DFT results

formula & system & theory & remark & result \\
\hline
Pca2_1 HfO$_2$ (011) slab in vacuum (8 cation layers) & polar axis c, with 1 × (O replaced by N on the positive face and H⁺ added on the negative face) per 37 Å² cell & r²SCAN+rVV10 & not checked against measurements & effective coordination number in cation layer 1 (counted from the polarization's positive face) 5.2; effective coordination number in cation layer 2 (counted from the polarization's positive face) 6.6; effective coordination number in cation layer 3 (counted from the polarization's positive face) 6.8; effective coordination number in cation layer 4 (counted from the polarization's positive face) 6.7; effective coordination number in cation layer 5 (counted from the polarization's positive face) 6.8; effective coordination number in cation layer 6 (counted from the polarization's positive face) 6.7 \\
Pca2_1 ZrO$_2$ (010) slab in vacuum (6 cation layers) & polar axis c, with 4 H2O taken up on each face per 27 Å² cell & r²SCAN+rVV10 & not checked against measurements; some molecules are loosely bound and turn easily; sensitive to the arrangement of H & effective coordination number in cation layer 1 (counted from the face with the higher vacuum level) 6.8; effective coordination number in cation layer 2 (counted from the face with the higher vacuum level) 6.8; effective coordination number in cation layer 3 (counted from the face with the higher vacuum level) 6.7; effective coordination number in cation layer 4 (counted from the face with the higher vacuum level) 6.7; effective coordination number in cation layer 5 (counted from the face with the higher vacuum level) 6.2; effective coordination number in cation layer 6 (counted from the face with the higher vacuum level) 7.5 \\